First-principles data

- hexagonal elemental ruthenium [P63/mmc, hexagonal], in biaxial tension in (10-10), equal strains in the plane, free along its normal: r2SCAN meta-GGA (remark: past the first instability in r2SCAN) distance between the Ru-Ru neighbours that the load stretches most (at 6% biaxial strain) 2.866 Å, distance between the Ru-Ru neighbours that the load stretches most (at 8% biaxial strain) 2.921 Å, distance between the Ru-Ru neighbours that the load stretches most (at 10% biaxial strain) 2.975 Å, distance between the Ru-Ru neighbours that the load stretches most (at 12% biaxial strain) 3.029 Å, distance between the Ru-Ru neighbours that the load stretches most (at 13% biaxial strain) 3.056 Å, distance between the Ru-Ru neighbours that the load stretches most (at 14% biaxial strain) 3.083 Å
- cubic ruthenium monoaluminide [Pm-3m, cubic], in biaxial tension in (100), equal strains in the plane, free along its normal: r2SCAN meta-GGA (remark: run without spin, though a magnetic state lies lower at the highest stress) distance between the Ru-Ru neighbours that the load stretches most (at 10% biaxial strain) 3.279 Å
- RuSi [Pm-3m], in tension along [100], other stresses relaxed: r2SCAN meta-GGA (remark: past the first instability in r2SCAN) distance between the Ru-Ru neighbours that the load stretches most (at 8.8% tensile strain) 3.168 Å, distance between the Ru-Ru neighbours that the load stretches most (at 10% tensile strain) 3.204 Å, distance between the Ru-Ru neighbours that the load stretches most (at 10.9% tensile strain) 3.231 Å, distance between the Ru-Ru neighbours that the load stretches most (at 12.5% tensile strain) 3.277 Å, distance between the Ru-Ru neighbours that the load stretches most (at 15% tensile strain) 3.350 Å